Calculated properties

Calculations on inward diffusion of C at the ferromagnetic Ni(111) surface (2.1 C atoms/nm², from its most stable site on the surface to that up to 2.15 Å deep) with rev-vdW-DF2 (remark: this method missed its lab check) yield a zero-point-exclusive overall barrier height of 0.73 eV, a zero-point vibrational energy (ZPVE) correction to the barrier height of 0 eV and an attempt frequency at 300 °C of 6.7e+12 s⁻¹.